{"compound": "amorphous SiO2 with 4.1×10¹⁴ OH/cm²", "system": "full inhibitor layer of 3-hexyne (bound by hexyne + H* → C6H11*), surface cell area 1.45 nm², 3.4 molecules nm⁻²", "method": "optB88-vdW//r2SCAN+rVV10", "remark": "r2SCAN+rVV10 missed its lab check on layers' densities and losses; one patch of a glass that a learned potential made; the layer with a gap isn't in its best packing; the slab has a lower form; this layer may not form", "ΔE_rxn for re-adsorbing the most weakly bound molecule [eV]": -1.67}